Simulation summary

formula & symmetry & functional & result \\
\hline
ordered Hf₀.₂₅Zr₀.₇₅W₂ & R3m & r²SCAN & average net Bader charge per Hf atom 1.53 e; average net Bader charge per Zr atom 1.54 e; average net Bader charge per W atom -0.77 e \\
Nb₅CrRu₄ & P4/mmm & r²SCAN & average net Bader charge per Nb atom 0.99 e; average net Bader charge per Cr atom -0.29 e; average net Bader charge per Ru atom -1.16 e \\
Yb₄Ge₃O₉F₆ & Cmcm & r²SCAN & average net Bader charge per Yb atom 2.30 e; average net Bader charge per Ge atom 2.51 e; average net Bader charge per O atom -1.33 e; average net Bader charge per F atom -0.80 e \\
SrAgBi & Pnma & r2SCAN+rVV10 & average net Bader charge per Sr atom 1.40 e; average net Bader charge per Ag atom -0.37 e; average net Bader charge per Bi atom -1.03 e \\